Calculated properties

Compound & Symmetry & Case & Functional & Result \\
\hline
2H-tungsten disulphide & P63/mmc, hexagonal & Ta_{W}-Va_{S}, 2H, expt. lattice, -1 charge state & r2SCAN meta-GGA & mean Bader charge on 2 S atoms at 3.9 Å from the defect centre -0.71 e; mean Bader charge on 2 W atoms at 4.1 Å from the defect centre 1.32 e \\
beta-gallia & C2/m, monoclinic & S_{O}-S_{O}, charge +2, on the O site with 3 Ga at 1.84 to 1.94 Å, atom: S with 1 S at 2.06 Å and 3 Ga at 2.27 to 2.60 Å, part of the defect & r2SCAN meta-GGA & ground-state Bader charge of S -0.52 e \\
wurtzite aluminium nitride & P63mc, hexagonal & Mg_{Al}-S_{N}, charge 0, atom: S with 3 Al at 2.19 Å and 1 Mg at 2.34 Å, part of the defect & r2SCAN meta-GGA & ground-state Bader charge of S -1.66 e \\